First-principles data

## lead(II) bromide (Pnma, No. 62), free-standing 2D crystal, 2 ML
HSE06@PBE results
calculated band gap: 3.48 eV

## ThCr2Si2-type Pd2BaAs2, (100) surface plane, thickness t = 4.5 Å
DFT-PBE results
density of states within about 0.2 eV of the Fermi level: 0.528 states/eV per atom

## MoZrN2 (P-6m2, No. 187)
DFT-PBEsol results
density of states within about 0.2 eV of the Fermi level: 0.427 states/eV per atom
mean Fermi velocity: 4.593 10⁵ m/s

## alpha-germanium monosulfide, I_S defect, sublattice concentration 1/16
r2SCAN+rVV10 results
lattice constant a: 10.71 Å
lattice constant b: 3.607 Å
lattice constant c: 4.489 Å
mean distance from the doped site to its 3 nearest neighbours: 2.949 Å
change in volume per atom: 2.276 %

## InGaNAs (P3m1), (11-20) surface, 3.7 Å film
revPBE+D3(BJ) results
electron affinity: 3.67 eV

## PdAl2 (Fm-3m), (111) surface, 13.7 Å film
DFT-PBEsol results
work function: 4.28 eV

## wurtzite aluminium phosphide
PBE+D3 results
calculated band gap: 1.95 eV
measured: AlP (zincblende, F-43m): band gap 2.41 eV (298 K, indirect)

## copper indium telluride (I-42d, No. 122), (110) surface plane, thickness t = 6.5 Å
DFT (LDA) results
electron affinity: 4.72 eV

## NiRu2 (P-3m1, No. 164), (11-20) surface plane, thickness t = 3.9 Å
DFT-PBEsol results
density of states within about 0.2 eV of the Fermi level: 1.357 states/eV per atom

## ZrGa2 (Cmmm)
vdW-DF-C09 results
density of states within about 0.2 eV of the Fermi level: 0.345 states/eV per atom

## Mo (Im-3m), (111) surface, 9.9 Å film
DFT-PBE results
remark: doubtful: it includes the strain energy of another functional's geometry
surface energy: 3.02 J/m²
measured: Mo (bcc, Im-3m): mean surface energy 2.2 J/m²

## AlNi2As (Pmc21, No. 26)
MACE-MPA-0 (machine-learned potential) results
lowest optical phonon at the zone centre (negative if imaginary): 105.1 cm⁻¹

## TaMoN2 (P-3m1), (10-10) surface, 9.9 Å film
WC results
remark: doubtful: it includes the strain energy of another functional's geometry
surface energy: 2.26 J/m²

## TiCoGa5 (P4/mmm), neutral Co-on-Ga antisite (12-fold site), 28-atom cell
DFT-PBE results
density of states within about 0.4 eV of the Fermi level: 0.427 states/eV per atom

## wurtzite indium(III) antimonide, (10-10) surface plane, thickness t = 15.9 Å
DFT (r2SCAN) results
mean distance to the nearest neighbour: 2.816 Å
distance between the film's outermost nuclei: 13.99 Å
shortest distance between two atoms: 2.755 Å

## titania (Pnma, No. 62), (001) surface plane, thickness t = 9.0 Å
DFT-PBEsol results
mean distance to the nearest neighbour: 1.841 Å
distance between the film's outermost nuclei: 7.742 Å
shortest distance between two atoms: 1.787 Å